Computed values

[rev-vdW-DF2] PtF4 on the Si-terminated PtSi(011) surface (axes b < a < c) with a precoverage of 12.7 Pt per nm², 1.58 nm² of surface per periodic cell (remark: the surface itself rearranges; the layer rearranges into a lower form than its reference; an adsorbed state may be short-lived; the layer is metastable): shortest bond from adsorbate Pt to surface Pt = 2.69 Å, shortest bond from adsorbate F to surface Pt = 2.16 Å, longest Pt-F bond length within the adsorbate = 2.01 Å
[RPBE//rev-vdW-DF2] adsorbed Cl atom on Si-terminated tetragonal WSi2(112) in the presence of preadsorbed O (12.1 atoms nm⁻²), 1.24 nm² of surface per periodic cell (remark: the same calculation in rev-vdW-DF2 missed its lab check on clean surfaces; the surface itself rearranges; the layer rearranges into a higher form than its reference, and a lower one may exist; may include a further rebuilding of the surface): adsorption energy (negative if bound) = -2.96 eV, change in adsorption energy from the clean surface (positive if weaker) = 0.53 eV
[LAK on r²SCAN geometries] In-Ga-Zn oxide (amorphous, 1:3:2 metal atomic ratio), O atom (bonded to 3 Ga; 3.54 Å from the defect) at an O vacancy (charge +2; the missing O was bonded to 2 Ga and 1 Zn; nearest metals Ga at 1.9 Å, Zn at 2.1 Å, Ga at 2.6 Å, Ga at 3.2 Å and Zn at 3.3 Å) (remark: such values missed their lab check; a learned potential made the glass): quadrupole coupling C_Q of ¹⁷O = 4.18 MHz
[harmonic transition-state theory on r²SCAN+rVV10//rev-vdW-DF2] reaction SiH3N(CH3)2* → N(CH3)2* + SiH3* on Ru/Si-terminated CsCl-type RuSi(110) precovered with 7.2 Cl per nm², 0.97 nm² of surface per periodic cell (remark: the same calculation in rev-vdW-DF2 missed its lab check on clean surfaces' barriers; the surface itself rearranges; the layer rearranges into a higher form than its reference, and a lower one may exist; the barrier may be too high, as the path starts above the reactants' lowest state; only an estimate, as no saddle converged; may be too fast, as any rise to the separated fragments isn't counted): log10 of the forward rate constant in s⁻¹ (200 °C) = -20.3, log10 of the forward rate constant in s⁻¹ (300 °C) = -14.8, log10 of the forward rate constant in s⁻¹ (400 °C) = -10.9
[r2SCAN meta-GGA] tantalum diboride in P6/mmm, no. 191, hafnium diffusing by the vacancy mechanism, on the Ta sublattice, in a pair with one Ta vacancy (remark: not checked against measurements; the ideal crystal is unstable in this method): solute-vacancy binding energy (positive if they attract) = 0.01 eV
[PBEsol on HSE06 geometries] magnesia in Fm-3m, no. 225, vacancy–aluminum complex (v_Mg–Al_Mg), charge 0, spin 1/2, about Cs symmetry, nucleus: Al with 6 O at 1.91 to 2.06 Å, part of the defect, 3.58 Å from the atom with the most spin (remark: HSE06, which gave the structure, may spread the hole too far; its structure isn't quite that of the measured centre): quadrupole coupling eQVzz/h of ²⁷Al = -2.03 MHz, net spin on the atom (in its Voronoi cell) = 0.000 electrons
[r2SCAN meta-GGA] H diffusion along the coincidence interface of Rh(111) with N-terminated wurtzite AlN(000-1), periodic interface cell with 4:3 surface cells, 30° between the lattices, AlN strain -0.1% × -0.1% (remark: this method missed its lab check; an idealized interface): activation energy including any defect formation (along [-101]) = 0.32 eV, activation energy including any defect formation (along [1-21]) = 0.32 eV, activation energy in the easiest direction minus the bulk's = -0.06 eV, activation energy in the easiest direction minus the bulk's, plus the segregation energy = -0.15 eV
[r²SCAN+rVV10//rev-vdW-DF2] SiI2CH2CHCH2 on Co/Si-terminated CoSi2(110) (remark: the same calculation in rev-vdW-DF2 missed its lab check; some starts fell apart, so it may be short-lived): formation energy (against CH4(g), SiH4(g), HI(g) and H2(g)) = -1.04 eV
[HSE06 hybrid DFT] trivalent silicon defect bonded to three oxygen atoms near the SiO2/Si(001) interface in model 2, 2.6 Å into the amorphous SiO2 from interface 1, total charge +1, reaction: Si-H → bare Si + H on a nearby anion (remark: one path at one site in one model; the products have a lower arrangement; this method missed its lab check): reverse barrier = 0.66 eV
[ωB97M-V//ωB97X-D3(BJ)] gas-phase dissociation Pt(NH2)(acac)⁺ → Pt(NH2) + acac⁺ (rearranged), acac: acetylacetonato (remark: not checked against measurements): dissociation energy at 0 K = 4.24 eV
[DFT (PBEsol)] Nb diffusion along the Σ7 (321)[-111] symmetric tilt grain boundary in bcc Mo (remark: the same calculation in r2SCAN missed its lab check): migration barrier of the pair of substitutional Nb and a vacancy on Mo sites (along [-111]) = 1.90 eV, migration barrier of the pair of substitutional Nb and a vacancy on Mo sites (along [1-45]) = 2.18 eV, migration barrier of the Nb interstitial or interstitialcy (along [-111]) = 1.41 eV
[ωB97M-V/SMD//B3LYP-D4] Si-Si bond cleavage at SiH(OH)-SiH2 in the ring SiH(OH)(SiH2)4 by OH⁻ in aqueous solution (a-Si cluster model), 1 M etchant, 3 more waters treated explicitly, associative channel (remark: this method missed its lab check): electronic energy of the reactant complex relative to the separated reactants = -86.7 kJ/mol, electronic energy of the first transition state relative to the separated reactants (Si-O forms and H transfer) = -37.3 kJ/mol, electronic energy of the first intermediate relative to the separated reactants (adduct) = -76.6 kJ/mol, electronic energy of the second intermediate relative to the separated reactants (with the bond broken and a new group on the center) = -104.3 kJ/mol, electronic energy of the third transition state relative to the separated reactants (H transfer) = -79.5 kJ/mol, electronic energy of the product complex relative to the separated reactants = -178.2 kJ/mol
[r2SCAN meta-GGA] tetragonal STO, substitutional platinum impurity at the titanium site (Pt_Ti), net magnetization 0 μB (q = 0), 1 μB (q = -1) (remark: one charge would lose its carrier to a band; depends on the cell's size; may include a distortion of the host itself; from an extrapolated curve; such barriers missed their lab check, and real ones can be far lower): classical capture barrier from the configuration-coordinate curves (electron capture at charge 0) = 0.51 eV, Marcus capture barrier (electron capture at charge 0) = 0.50 eV, Marcus capture barrier (hole capture at charge -1) = 0.50 eV
[r2SCAN meta-GGA] low quartz (silicon dioxide), potassium–tin complex (K_i–Sn_Si), most stable configuration of each charge state (remark: depends on the cell's size; not checked against measurements): lowest principal value of the elastic dipole (positive if it expands the crystal) (charge +1, Fermi level at the valence band top) = 4.3 eV, middle principal value of the elastic dipole (positive if it expands the crystal) (charge +1, Fermi level at the valence band top) = 8.9 eV, highest principal value of the elastic dipole (positive if it expands the crystal) (charge +1, Fermi level at the valence band top) = 16.8 eV
[r²SCAN on r²SCAN+rVV10 geometries] adsorbate-free Ta (110) facet, Cl atom (in ClSi; bonded to Si) of reacted SiHCl3 (split into ClSi (on Ta), H (on Ta) and 2 × Cl (on Ta)), surface coverage 0.81 nm⁻² (remark: other products may be lower): Bader charge of Cl (ground state) = -0.76 e, Bader charge of Cl (with the core hole, counting its charge) = -0.08 e, adsorbate's gain of Bader electrons with the core hole (which overstates the charge transfer) = 0.83
[HSE06 ΔSCF on r²SCAN+rVV10 geometries] AlN(10-10) surface with every topmost Al capped by one NH2 and every topmost N by one H, Cl atom (bonded to Si; accepting an H bond from N; one of 2 alike) of intact adsorbed SiH2Cl2, surface coverage 1.08 nm⁻² (remark: not checked against measurements; partly dissociated, with a bond stretched by over 18%): core-level Cl 2p3/2 binding-energy shift (relative to Cl bonded to Si in gaseous SiH2Cl2) = -4.81 eV
[HSE06 on r²SCAN geometries] melt-quenched amorphous InGaZnO4 (quench rate 3 K/ps), H atom (of a hydroxyl; nearest O at 1.021 and 1.56 Å; its O has Ga at 1.95 Å (which has 4 O), Zn at 2.05 Å (4 O), Zn at 2.11 Å (4 O)) at an O vacancy holding two H (charge +2; as one H on metal and a hydroxyl; the missing O was bonded to 2 In and 2 Zn; nearest metals In at 2.1 Å, In at 2.1 Å, Zn at 2.2 Å, Zn at 2.5 Å and Ga at 3.4 Å) (remark: such values missed their lab check, which had only other elements; a learned potential made the glass): quadrupole coupling C_Q of ²H = 0.147 MHz, field-gradient asymmetry η = 0.06
[r2SCAN meta-GGA] a Ge dangling bond (backed by three Ge) with added F near the interface of nitrided GeO2 on Ge(001), 0.9 Å into the Ge from interface 2 (remark: one site in one model; the site was built around H, so may be tight; a lower structure may be missing; not checked against measurements): passivation reaction energy (negative if exothermic) exchanging atoms with F2 molecules (Fermi level at mid-gap of Ge) = -3.38 eV, passivation reaction energy (negative if exothermic) from HF, releasing 1/2 H2 (Fermi level at mid-gap of Ge) = -0.56 eV
[PBEsol on r²SCAN+rVV10 geometries] SrHfO3 (perovskite, 8 f.u. cell, 1 Ce in place of Hf), sp. gr. P-1, zero applied stress, pseudo-cubic basis with c ≥ b ≥ a (remark: not checked against measurements): mean Born effective charge of Ce along a = 5.25 e, mean Born effective charge of Ce along b = 5.21 e, mean Born effective charge of Ce along c = 5.32 e, mean Born effective charge of O along a = -2.72 e, mean Born effective charge of O along b = -2.74 e, mean Born effective charge of O along c = -2.73 e
[optB88-vdW//rev-vdW-DF2] Al(CH3)BrCl(ads) → Al(CH3)Br(ads) + Cl(ads) on Al-terminated D023-ZrAl3(110) (remark: the same calculation in rev-vdW-DF2 missed its lab check): activation barrier from the adsorbed reactant = 0.15 eV, energy of the transition state relative to the gas-phase reactant = -1.82 eV
[r²SCAN ΔSCF on r²SCAN+rVV10 geometries] bare RuAl (110) substrate, surface Ru atom (bonded to 6 Al and 4 Ru, and to 2 C and Co of the adsorbate; 0.2 Å above the adsorbate-free surface's top heavy atom; one of 2 alike) beside intact adsorbed CoCp2, surface coverage 1.00 nm⁻² (remark: its lab check passed, but had no case like this; partly dissociated, with a bond stretched by over 18%; may be in another magnetic state; its calibration, in a metal, may not carry over; at best metastable, as a reacted form is lower): core-level Ru 3d5/2 binding energy (from the Fermi level, calibrated to one measured line) = 279.03 eV
[PBEsol on HSE06 geometries] cubic yttria in Ia-3, no. 206, hydrogen–zirconium complex (H_i–Zr_Y), charge -1, spin 1/2, on the Y site with 6 O at a mean 2.28 Å, about C1 symmetry, nucleus: O with 1 Zr at 2.15 Å and 3 Y at 2.26 to 2.36 Å, 2.15 Å from the atom with the most spin: isotropic ¹⁷O hyperfine coupling a = -7.30 MHz, axial ¹⁷O hyperfine coupling b (A∥ = a + 2b) = -3.14 MHz, quadrupole coupling eQVzz/h of ¹⁷O = -0.67 MHz, net spin on the atom (in its Voronoi cell) = 0.054 electrons
[HSE06 hybrid DFT] tin on the indium site with added fluorine near the interface of a-HfO2 on a-In2O3, d_int = 3.0 Å (in a-In2O3, from interface #1) (remark: one site in one model; includes a wider rearrangement of the stack; not checked against measurements): binding energy (positive if bound) relative to interstitial F 5.8 Å into the amorphous In2O3 (Fermi level at the VBM of amorphous In2O3) = -0.06 eV, binding energy (positive if bound) relative to interstitial F 5.8 Å into the amorphous In2O3 (Fermi level at mid-gap of amorphous In2O3) = -0.06 eV
[LC-ωPBE-D3(BJ)/SMD//B3LYP-D4] wet-etch step in which aqueous HF2⁻ breaks the Sc-O bond of the Sc2O3 cluster model Sc(OH)2(H2O)-OSc(OH)2(H2O), extra explicit waters: 3, etchant: 1 M, path: new group binds to the metal first (remark: this method missed its lab check; the metal has fewer neighbors than in many solids, so may react far more easily than its film; the metal may hold too few waters; ωB97M-V's barriers on metals are below measured ones; forms with a further bridge, which can be much lower, were left out): log10 of the Eyring rate per bond in s⁻¹ (25 °C, 1 mol/L of etchant) = 3.2